First-principles data

K$_3$Na$_2$ZnF$_9$ (space group P-3m1, trigonal) by DFT (r2SCAN) -> states at the Fermi level per eV per atom of its element (Zn 3d) 1.63, states at the Fermi level per eV per atom of its element (F 2p) 1.14
NaCu$_3$Ru$_4$O$_{12}$ (space group Im-3, cubic) by r²SCAN+U -> states at the Fermi level per eV per atom of its element (Cu 3d) 0.029, states at the Fermi level per eV per atom of its element (Ru 4d) 0.85, states at the Fermi level per eV per atom of its element (O 2p) 0.12